Calculated properties

crystal & space group & method & mean atomic volume [A^3/atom] \\
\hline
rhombohedral tin phosphide (SnP) & R3m & r2SCAN+rVV10 & 27 \\